First-principles data

ScY3C2Se2 (P3m1, #156), (11-20) facet, 7.3 Å thin film by HSE06 → computed direct band gap 1.896 eV
ZnCaBaTe3 (Cmcm, #63), neutral zinc vacancy (VZn), simulation box of 36 atoms by PBEsol (remark: doubtful: the moment doesn't fit the electron count, so bands are partly filled on this k-mesh) → net μ_spin per cell 0.704 μB, maximum local spin moment 0.118 μB
Bi2ZnZr6 (P-62m, #189) by PET-OMAD-S (machine-learned potential) → average volume per atom 22 Å3/atom
In2Al4N3P3 (P1), Cd substituting for In (site 1 of 2), 1 in 4 by r2SCAN+SOC (remark: doubtful: it includes the strain energy of another functional's geometry) → ΔE_sub 0.2 eV
Cd5OS4 (I-4m2, #119), (1 0 0) facet, 8.1 Å thin film by HSE06 → ⟨dNN⟩ 2.389 Å, shortest interatomic contact 2.140 Å
Sn2Cu3Pd3 (Pmm2, #25), neutral antisite palladium on the copper sublattice (PdCu) (site 1 of 2), simulation box of 32 atoms by r2SCAN → density of states within about 0.4 eV of the Fermi energy 0.346 states/eV per atom
NiIr2Ru3 (P3m1, #156), (11-20) facet, 4.0 Å thin film by SevenNet-l3i5 (machine-learned potential) → surface energy σ 2.5 J/m²
In2CuLa (Cmcm, #63) by PBEsol → computed band-gap energy 0.0 eV
La2W2O9 (P-1), Eu substituting for La (site 1 of 2), 1 in 4 by r2SCAN → net μ_spin per cell 6 μB, maximum local spin moment 5.924 μB
Bi4AgPd3Sr2 (P-4m2, #115), neutral antisite palladium on the bismuth sublattice (PdBi) (site 3 of 3), simulation box of 30 atoms by PBEsol → density of states within about 0.4 eV of the Fermi energy 0.503 states/eV per atom
PtLa (Fm-3m, #225), (1 1 0) facet, 4.2 Å thin film by HSE06 (remark: doubtful: it includes the strain energy of another functional's geometry) → surface energy σ 0.9 J/m²
WMo4S8Se2 (Cm) by r2SCAN+D3(BJ) → a-axis lattice constant 5.537 Å, length of lattice vector b 3.197 Å, c 31.18 Å
ordered CdSiAs1.5P0.5 (C2, #5) by r2SCAN → computed band-gap energy 1.4 eV
Pt4La2Mg3Ca (C222, #21) by SevenNet-l3i5 (machine-learned potential) → E_form -0.9 eV/atom
ZnRuO4 (P2/c, #13) by SevenNet-0 (machine-learned potential) → bulk elastic modulus 120 GPa
ScYTe (P4/nmm, #129), (1 0 0) facet, 12.6 Å thin film by BLYP → workfunction 3.2 eV